DFT results

α-Al2O3 [R-3c], Re on Al's site, charge +2, spin 1, about C1 symmetry, nucleus: Al with 6 O at 1.81 to 2.05 Å, 2.9 Å from the atom with the most spin
functional: hybrid DFT (HSE06)
remark: the isotropic part lacks core polarization
aluminum-27 A-tensor principal value closest to zero: 7.67 MHz
²⁷Al principal hyperfine constant Aii (middle in magnitude): 7.85 MHz
largest-magnitude principal value of the ²⁷Al hyperfine tensor: 10.6 MHz

monoclinic HfO2 [P21/c], Al on Hf's site next to S on O's site, charge 0, spin 1/2, on the O site with 3 Hf at a mean 2.08 Å, about C1 symmetry, nucleus: Al with 4 O at 1.76 to 2.09 Å and 1 S at 2.25 Å, part of the defect, 2.25 Å from the atom with the most spin
functional: hybrid DFT (HSE06)
remark: this charge is never the stable one; the isotropic part lacks core polarization
aluminum-27 A-tensor principal value closest to zero: -5.98 MHz
²⁷Al principal hyperfine constant Aii (middle in magnitude): -8.20 MHz
largest-magnitude principal value of the ²⁷Al hyperfine tensor: -8.99 MHz

AlN (aluminum nitride), Al-site vacancy next to S substituting for N, charge 0, spin 1, about Cs symmetry, nucleus: Al with 4 N at 1.88 to 1.89 Å, 1.88 Å from the atom with the most spin, mean of 2 alike
functional: hybrid DFT (HSE06)
remark: the isotropic part lacks core polarization
aluminum-27 A-tensor principal value closest to zero: -13.7 MHz
²⁷Al principal hyperfine constant Aii (middle in magnitude): -15.2 MHz
largest-magnitude principal value of the ²⁷Al hyperfine tensor: -15.3 MHz